DFT results

| formula | space group | case | functional | result |
|---|---|---|---|---|
| TaFe2B4 | Immm | - | DFT (r2SCAN) | volume 8.6 Å³ per atom |
| Fe3Co2Al8 | I-43m | (100) surface | DFT (r2SCAN) | surface energy 1.59 J/m² |